Computed values

crystal; space group; case; method; specific surface energy [J/m2]
Ni3CuN; Pm-3m; (211) surface; r2SCAN; 2.04
cubic Hf-Al compound HfAl₂(311) slab; #227; -; r2SCAN; 1.80